Simulation summary

Formula; Symmetry; Case; Method; Remark; Result
Pt2Si2Y; I4/mmm; -; r2SCAN meta-GGA; "not checked against measurements; the lattice has imaginary phonons at 295 K in one or more functionals"; "total Fermi surface area, summed over both spins 27.3 Å⁻²; average Fermi velocity 6.21 ×10⁵ m/s; N(EF) 0.531 states/(eV atom)"
Ir(111) (clean); -; "band of the C-C stretch of CH bonded to two C and Pt (the 2nd highest in wavenumber of 3 such; one mode per cell) at the reacting site after the step Pt(MeCp)Me3 → C9H15Pt* + H* (Pt(MeCp)Me3 dissociates at a C-H bond of the ring's methyl), cell area 1.0 nm²"; rev-vdW-DF2; the product may have lower forms; d_avg of the bonds involved in the stretching mode 1.430 Å
ferroelectric orthorhombic hafnia; -; Ta atom occupying a Hf lattice site (Ta_Hf), charge -2, spin 1/2, about C1 symmetry, nucleus: O with 3 Hf at 2.05 to 2.49 Å and 1 Ta at 2.10 Å, 2.1 Å from the atom with the most spin; r2SCAN on HSE06 geometries; "this charge is never the stable one; the electron may be partly the host's own; in a test radical the isotropic part was over 25% off the all-electron value"; "isotropic part of the ¹⁷O hyperfine tensor -4.42 MHz; anisotropic ¹⁷O hyperfine coupling constant b (A∥ = a + 2b) -4.64 MHz"
single Co adatom on Al(111) with 0.25 ML Zn substituted into the top layer; -; -; transition-state theory on PBEsol with r2SCAN+rVV10's prefactor; "not checked against measurements; a lower site may have been missed; the adatom is metastable, as it's lower once it enters or rearranges the surface; functionals disagree on its spin; the added element's arrangement is assumed"; "single-path hopping rate in the most favorable direction at 25 °C 520000 s⁻¹; single-path hopping rate in the most favorable direction at 100 °C 1.3e+07 s⁻¹; single-path hopping rate in the most favorable direction at 250 °C 5e+08 s⁻¹; single-path hopping rate in the most favorable direction at 400 °C 3.8e+09 s⁻¹"
cation-codoped polar orthorhombic ZrO2 containing Sc (3.12% of cation sites) and V (3.12% of cation sites); -; 0 GPa, one Zr30ScVO64 quasirandom supercell, spatially uniform +P to −P switching, cross-plane oxygen motion through Pbcm; r2SCAN+rVV10; "this method missed its lab check; real films switch at far lower fields"; "forward-switching intrinsic Ec, from the steepest gradient of the energy–polarization path 12.0 MV/cm; intrinsic Ec from the steepest slope of the path (backward) 12.1 MV/cm"
AlH(CH3)2 adsorbed on Al-terminated Al3Ti(110) precovered with 6.4 I per nm²; -; 1.4 nm² cell; optB88-vdW//rev-vdW-DF2; "the same calculation in rev-vdW-DF2 missed its lab check on clean surfaces; the surface itself rearranges; the layer rearranges into a lower form than its reference; an adsorbed state may be short-lived; the layer has a lower arrangement that the search missed; it binds differently on the clean surface"; weakening of adsorption relative to the clean surface (positive if weaker) 0.39 eV
alpha-Al2O3; R-3c; N on O's site next to Zn on Al's site, charge +1, spin 1/2, about C1 symmetry, nucleus: Zn with 4 O at 1.84 to 2.01 Å and 1 N at 2.22 Å, part of the defect, 2.22 Å from the atom with the most spin; PBEsol on HSE06 geometries; "this charge is never the stable one; the isotropic part lacks core polarization"; "a_iso(⁶⁷Zn) -10.4 MHz; ⁶⁷Zn dipolar hyperfine coupling T (A∥ = a_iso + 2T) -4.91 MHz"
amorphous 2:1:1 indium-gallium-zinc oxide; -; "O atom (bonded to 4 In; 3.28 Å from the defect) at interstitial H (charge -1; as a hydroxyl; nearest metals In at 2.4 Å, Ga at 2.5 Å, In at 2.8 Å, In at 2.8 Å and In at 3.2 Å)"; r2SCAN meta-GGA; "not checked against measurements; a learned potential made the glass; it may ionize in a larger cell; metals trap two of the electrons, and in HSE06 such forms are almost never as stable as charge +1; includes a lasting rearrangement of the glass; without the cell's charged background, about 0.2 eV higher per unit of positive charge; with the core hole its sign may differ"; "initial-state O 1s core-level binding energy shift relative to the O average in the defect-free film -0.02 eV; defect-induced initial-state shift in the O 1s binding energy of the same atom -0.01 eV"
MgZn3Se4; P-43m; Ge on Se's site, an ordered alloy; r2SCAN with HSE06 band edges; -; "no-phonon line energy for hole trapping by the defect in charge state -1 1.49 eV; dFC (hole capture, initial charge state -1) 0.38 eV; average phonon energy for hole capture in charge state -1 23 meV; lower limit of the Huang-Rhys parameter for hole capture at q = -1 16.5; classical barrier ΔEb for non-radiative hole capture in the -1 charge state 0.81 eV; full width at half maximum of the emission band at 300 K for hole capture at charge -1 0.34 eV"
InF3 surface with (01-12) orientation; -; ligand transfer F* + SiBr4 → Br* + SiFBr3, which hands Br to a top In atom (originally bonded to 6 F), 1.17 nm² surface cell; HSE06-D3(BJ)//r2SCAN+rVV10; "r2SCAN+rVV10 missed its lab check on barriers; a more strongly bound state lies off this path"; overall barrier height with desorption, max(Ej − Ei) for state j after state i 0.33 eV
hexagonal lanthana; P-3m1; B interstitial migration, path: the lowest for long-range travel within one plane, charge -1; GGA-PBEsol; "a change of spin could lower the barrier; not checked against measurements"; diffusion barrier 1.12 eV
reaction Al(hfac)* → Al* + hfac* on Al-terminated θ-CuAl2(001) precovered with 8.2 F per nm²; -; 1.83 nm² cell, hfac: hexafluoroacetylacetonate; RPBE//rev-vdW-DF2; "the barrier may be too high, as the path starts above the reactants' lowest state; the surface itself rearranges; the layer rearranges into a higher form than its reference, and a lower one may exist; may include a further rebuilding of the surface; the clean surface's cell may differ in width; it binds differently on the clean surface"; transition-state energy relative to that on the clean surface, both referenced to the gas phase 2.28 eV